First-principles data

Cu2C3S3 (P-1), Mg substituting for S (site 1 of 3), 1 in 12 by DFT (r2SCAN) -> ΔE_sub 0.84 eV
BaRh2In(10-10) surface (P63/mmc), 12.0 Å slab by BEEF-vdW -> DOS within ~0.2 eV of EF 0.698 states/eV per atom
Sc8C3NS3 (R-3m), neutral C-on-S antisite, 30-atom cell, from the pure elements by hybrid DFT (HSE06) (remark: doubtful: it includes the strain energy of another functional's geometry) -> E_f 4.06 eV
Rb3PtH5 (P4/mbm), neutral Rb_i, 36-atom supercell by DFT (r2SCAN) -> max. displacement of host atoms 1.502 Å
Zn4SSe3 (P3m1), neutral Cu interstitial, 32-atom cell by DFT (r2SCAN) -> max. displacement of host atoms 0.189 Å
BaPtPdAl2 (Cmme) by DFT (PBEsol) -> DOS within ~0.4 eV of EF 0.584 states/eV per atom
CsScS2 (R3m), (11-20) surface, 9.6 Å film by DFT (PBEsol) -> E_surf 0.45 J/m²
Rb2Mn3Se4 (Ibam), neutral Mn_i, 36-atom supercell, elemental reference states by optB88-vdW (remark: not the ground state; doubtful: it includes the strain energy of another functional's geometry) -> E_f 1.19 eV
CrI3 (P-31m), neutral V_Cr, 24-site supercell, μ_Cr at the Cr-rich limit by rVV10 -> E_f 2.62 eV
Nb2CSb (R-3m), Ge_Sb, 1 in every 13 substituted by DFT (r2SCAN) (remark: doubtful) -> ΔE_sub 0.11 eV
Ta4Mo2Zn3Ga (Amm2) by DFT (r2SCAN) -> a-axis lattice constant 3.454 Å, cell parameter along the b axis 9.537 Å, c 9.573 Å, avg. distance from Ga to its 9 NNs 2.633 Å, avg. distance from Zn to its 9 NNs 2.624 Å
CsRbK2Lu4P4O2 (Amm2) by MACE-MPA-0 (machine-learned potential) -> polycrystalline shear modulus in the Voigt-Reuss-Hill approximation 18.12 GPa, Young's modulus (Voigt–Reuss–Hill average) 44.87 GPa, maximum phonon frequency at Γ (simulation cell) 371.7 1/cm, energy relative to the composition-weighted average of RbKLu2P2O and CsKLu2P2O in their I4mm forms 2.759 meV per atom, Poisson's ratio (Hill) 0.238, longitudinal acoustic velocity (polycrystalline average) 3.160 km/s
CaMnF6(100) surface (C2/m), 11.7 Å slab by DFT (PBEsol) -> E_surf 0.29 J/m²
InAl5Sb6 (Pm), Se_Sb (site 6 of 6), 1 in every 12 substituted by DFT (r2SCAN) -> ΔE_sub 0.21 eV
BaCdBiF, (100) film, about 9 Å thick (on the ordered crystal's own axes) by HLE16 -> IP 3.61 eV
Ga3Al20InSb24 (P31m) by HISS -> theoretical largest gap near EF 1.423 eV, theoretical E_gap (HOMO-LUMO) 1.423 eV